Calculations on the (11-20) facet of ZnSiN2 (zinc silicon nitride) (#160) (6.2 Å thin film) with DFT-PBE yield an ionisation energy of 5.64 eV.
With DFT-PBE, we obtain for the (110) facet of AlAs (aluminum arsenide) (10.0 Å thin film) a conduction band minimum below the vacuum level of 4.43 eV. As measured, AlAs (F-43m) has an electron affinity of 3.5 eV (approximate value).
With HSE06@PBE, we obtain for a (0001) surface slab of SiO2 (silica) (thickness ≈ 9 Å, Se substituted for the outermost O) a conduction band minimum below the vacuum level of 3.61 eV.
With DFT-r2SCAN, we obtain for Sn incorporated on the Ga sublattice in Ga2S2Te (#109) (substituted fraction x = 1/12) a theoretical largest spacing between adjacent energy levels near the Fermi level of 0.808 eV and a theoretical E_LUMO − E_HOMO of 0.425 eV.
Calculations on a neutral O vacancy (site 3 of 3) in Mg4ZnO5 (R-3m) (40-atom cell, from the pure elements) with PBEsol+D3(BJ) (remark: doubtful: it includes the strain energy of another functional's geometry) yield a defect formation energy of 7.35 eV.
Calculations on a neutral vacant Li site in NaLi3H4 (#221) (supercell of 32 atoms) with r²SCAN+D3(BJ) (remark: doubtful: the moment doesn't fit the electron count, so bands are partly filled on this k-mesh) yield a theoretical largest spacing between adjacent energy levels near the Fermi level of 4.058 eV and a theoretical E_LUMO − E_HOMO of 0.000 eV.
With MACE-MPA-0+D3(BJ) (machine-learned potential), we obtain for Al3PAsSb (010) (#8) (6.1 Å thin film) an E_surf of 0.84 J m⁻².
With HSE06@PBE, we obtain for Bi4SeS5 (#6) a theoretical E_gap of 0.93 eV.
Calculations on Ta4SeS (P4mm) with PBE+D3(BJ) yield a theoretical E_gap of 0.00 eV.
With PET-OMat-S (machine-learned potential), we obtain for Mg incorporated on the Ti sublattice (site 1 of 3) in TaTi3Si4 (#47) (substituted fraction x = 1/12) a substitutional energy of 1.72 eV.
Calculations on TiVSi4 (#13) with DFT-PBE yield a D(E) averaged from about 0.4 eV below to about 0.4 eV above EF of 0.388 states/eV per atom.
With DFT-PBEsol, we obtain for Zn substituting for Cu in Cu2O (Pn-3m) (1 in 16) an a of 4.259 Å, an avg. dopant–NN distance (2 neighbors) of 1.968 Å and a volume change per atom of 0.798 %.
With MACE-MPA-0+D3(BJ) (machine-learned potential), we obtain for Se incorporated on the S sublattice in CuBiSCl2 (#63) (substituted fraction x = 1/6) a substitutional energy of 0.30 eV.
Calculations on a neutral Sn-on-Se antisite (next to 3 Sn) in TiSnS2Se2 (#156) (supercell of 24 atoms) with r²SCAN+D3(BJ) yield a theoretical E_LUMO − E_HOMO of 0.000 eV.
Calculations on MgZnGe2Te6 (#6) with DFT-PBEsol yield a volume per atom of 28.1 Å³ per atom.
Calculations on the (11-20) surface of MgZnO2 (P3m1) (6.5 Å film) with DFT-PBE yield a theoretical E_gap of 2.39 eV. When Mg0.5Zn0.5O (alloy) is measured, the band gap is 4.5 eV (film, metastable solid solution).